Computed values

Q: What does PBEsol+SOC give for monoclinic La$_2$Ag$_2$ON$_3$ (space group Pm)?
A: The density of states within about 0.2 eV of the Fermi level is 0.505 states/eV per atom.

Q: What does WC give for YTaN2 (space group P63/mmc) (on the lattice of ScTaN2)?
A: The density of states within about 0.2 eV of the Fermi level is 0.034 states/eV per atom.

Task: estimate the WC result for MnFeIn2 (space group Fm-3m).
Answer: density of states within about 0.2 eV of the Fermi level 1.111 states/eV per atom, mean Fermi velocity 2.937 10⁵ m/s, spin polarisation near the Fermi level -67.19 % and largest spin moment on one atom 3.301 μB

Task: estimate the DFT-r2SCAN result for tetragonal ZnPdLa$_2$As$_2$O$_2$ (space group P$\bar{4}$m2) (uniaxial strain ∥ [100]: +1.6%, transverse dimensions constant).
Answer: density of states within about 0.2 eV of the Fermi level 0.445 states/eV per atom

Q: What does HISS give for ScNi5 (space group F-43m)?
A: The density of states within about 0.2 eV of the Fermi level is 0.670 states/eV per atom.

Task: estimate the DFT-HSE06 result for Ti3Si4 (space group I4/mmm).
Answer: density of states within about 0.2 eV of the Fermi level 0.535 states/eV per atom

Task: estimate the WC result for tetragonal Mo$_4$WNb$_3$ (space group P4/mmm).
Answer: density of states within about 0.2 eV of the Fermi level 0.547 states/eV per atom

Task: estimate the DFT-HSE06 result for hexagonal Cu$_3$Co$_2$Pt (space group P$\bar{6}$m2).
Answer: density of states within about 0.2 eV of the Fermi level 0.318 states/eV per atom, spin polarisation near the Fermi level -20.57 % and largest spin moment on one atom 2.163 μB

Task: estimate the DFT (LDA) result for Ga2Al2NSb3 (space group R3m).
Answer: density of states within about 0.2 eV of the Fermi level 0.184 states/eV per atom

Q: What does AM05 give for monoclinic Pt$_5$Rh (space group C2/m)?
A: The density of states within about 0.2 eV of the Fermi level is 1.869 states/eV per atom.

Task: estimate the rMS-RPBEl result for tetragonal Pt$_3$Ti (space group I4/mmm) (constrained to the TiAl$_3$ lattice).
Answer: density of states within about 0.2 eV of the Fermi level 0.642 states/eV per atom and mean Fermi velocity 3.460 10⁵ m/s

Q: What does PBEsol+SOC give for tetragonal Al$_2$Os$_2$NdB (space group P4/mmm) (remark: doubtful)?
A: The density of states within about 0.2 eV of the Fermi level is 2.647 states/eV per atom and the largest spin moment on one atom is 0.013 μB.